DFT results

Te-site-doped CdTe (F-43m) with 9.0×10²⁰ Br atoms per cm³ (6.25% of that sublattice), neutral dopant repeated periodically, cell clamped at the dopant-free r2SCAN+rVV10 lattice, SO coupling ignored / r²SCAN (remark: not checked against measurements) / ratio of doped to pristine band group velocity at the Fermi level, with supercell folding corrected for 0.98 / spectral weight of the band crossing EF after unfolding 77 % / Br-projected weight of the band at EF 3.7 % / wavefunction weight of the undoped band on the replaced atom at kF 2.8 %
Ge-substituted diamond (Fd-3m, Ge/(Ge+C) = 1.56%, Ge content 2.8×10²¹ cm⁻³), periodically doped with neutral impurities, r2SCAN cell parameters from before doping, excluding SOC / r²SCAN (remark: not checked against measurements) / conduction band velocity normalized to the undoped band's at the level one electron per dopant would reach (corrected for the dopant array's band folding) 0.98 / conduction-band spectral weight after unfolding, at the energy one electron per impurity atom would reach 89 % / site-projected CB weight on Ge (at the filling level for 1 electron/dopant) 2.4 % / conduction-band character from the original atom on the dopant site before substitution, at the one-electron-per-dopant Fermi level 1.6 %
MgZnO2 in space group Pmc2₁ with 3.12% Zr substitution on the Mg sublattice, 6.6×10²⁰ cm⁻³, chemically ordered alloy, periodic neutral impurities, r2SCAN lattice of the undoped host, spin-orbit coupling neglected / TASK on r2SCAN geometries (remark: not checked against measurements) / ratio of doped to pristine band group velocity at the Fermi level, with supercell folding corrected for 1 / spectral weight of the band crossing EF after unfolding 95 % / Zr-projected weight of the band at EF 1.1 % / wavefunction weight of the undoped band on the replaced atom at kF 0.2 %
Sb-site-doped InSb (F-43m) with 4.5×10²⁰ Sn atoms per cm³ (3.12% of that sublattice), neutral dopant repeated periodically, cell clamped at the dopant-free r2SCAN+rVV10 lattice, SO coupling ignored / HSE06 on r2SCAN geometries (remark: not checked against measurements) / ratio of doped to pristine band group velocity at the Fermi level, with supercell folding corrected for 1.01 / spectral weight of the band crossing EF after unfolding 90 % / Sn-projected weight of the band at EF 5.5 % / wavefunction weight of the undoped band on the replaced atom at kF 2.5 %
hexagonal 2H-MoSe2 (P63/mmc) with Se sites 1% occupied by Sb (3.2×10²⁰ dopants/cm³), bulk layered structure, periodically repeated neutral impurities, r2SCAN+rVV10 lattice of the pure host, spin-orbit coupling not included / LAK on r2SCAN+rVV10 geometries (remark: not checked against measurements) / ratio of doped to pristine band group velocity at the Fermi level, with supercell folding corrected for 0.91 / spectral weight of the band crossing EF after unfolding 83 % / Sb-projected weight of the band at EF 4.8 % / wavefunction weight of the undoped band on the replaced atom at kF 0.3 %
GaN (P63mc) with Al on 6.25% of the Ga sites (2.7×10²¹ cm⁻³), periodic array of neutral dopants, at the undoped r2SCAN lattice, no spin-orbit coupling / r²SCAN (remark: not checked against measurements) / conduction band velocity normalized to the undoped band's at the level one electron per dopant would reach (corrected for the dopant array's band folding) 1 / conduction-band spectral weight after unfolding, at the energy one electron per impurity atom would reach 99 % / site-projected CB weight on Al (at the filling level for 1 electron/dopant) 0.8 % / conduction-band character from the original atom on the dopant site before substitution, at the one-electron-per-dopant Fermi level 2.2 %
GaAlAs2 (P-4m2) with Mg on 6.25% of the Ga sites (6.8×10²⁰ cm⁻³), ordered alloy, periodic array of neutral dopants, at the undoped r2SCAN lattice, no spin-orbit coupling / LAK on r2SCAN geometries (remark: not checked against measurements) / ratio of doped to pristine band group velocity at the Fermi level, with supercell folding corrected for 0.95 / spectral weight of the band crossing EF after unfolding 94 % / Mg-projected weight of the band at EF 0.7 % / wavefunction weight of the undoped band on the replaced atom at kF 0.9 %
α-Ga2O3 (R-3c) with Cl on 4.17% of the O sites (2.6×10²¹ cm⁻³), periodic array of neutral dopants, at the undoped r2SCAN lattice, no spin-orbit coupling / HSE06 on r2SCAN geometries (remark: not checked against measurements) / ratio of doped to pristine band group velocity at the Fermi level, with supercell folding corrected for 1.01 / spectral weight of the band crossing EF after unfolding 96 % / Cl-projected weight of the band at EF 2.1 % / wavefunction weight of the undoped band on the replaced atom at kF 2.0 %
Ga-doped MgZnO2 (Pmc2₁), 12.5% Ga_Zn, 2.6×10²¹ cm⁻³, chemically ordered alloy, periodic neutral impurities, r2SCAN lattice of the undoped host, spin-orbit coupling neglected / r²SCAN (remark: not checked against measurements) / ratio of doped to pristine band group velocity at the Fermi level, with supercell folding corrected for 1 / spectral weight of the band crossing EF after unfolding 97 % / Ga-projected weight of the band at EF 7.2 % / wavefunction weight of the undoped band on the replaced atom at kF 3.9 %
cubic SrTiO3 (Pm-3m) with a 3.7% Hf fraction on the Ti sublattice (6.2×10²⁰ cm⁻³), periodically doped with neutral impurities, r2SCAN cell parameters from before doping, excluding SOC / TASK on r2SCAN geometries (remark: not checked against measurements; forms that distort the whole host were lower) / conduction band velocity normalized to the undoped band's at the level one electron per dopant would reach (corrected for the dopant array's band folding) 1.02 / conduction-band spectral weight after unfolding, at the energy one electron per impurity atom would reach 80 % / site-projected CB weight on Hf (at the filling level for 1 electron/dopant) 0.1 % / conduction-band character from the original atom on the dopant site before substitution, at the one-electron-per-dopant Fermi level 3.6 %
Sb-site-doped InSb (F-43m) with 9.0×10²⁰ S atoms per cm³ (6.25% of that sublattice), neutral dopant repeated periodically, cell clamped at the dopant-free r2SCAN+rVV10 lattice, SO coupling ignored / r²SCAN (remark: not checked against measurements; the mass is rough, as the band is strongly mixed) / ratio of doped to pristine band group velocity at the Fermi level, with supercell folding corrected for 0.91